Simulation summary

r2SCAN run on RuSi (#221), strained along the (111) plane normal, no lateral cell relaxation (remark: past the first instability in r2SCAN) finished: shortest Si–Si bond length at peak stress among bonds present in the unstrained crystal = 3.52 Å, d_max(Si–Si) at peak stress over the neighbour pairs of the undeformed lattice = 3.52 Å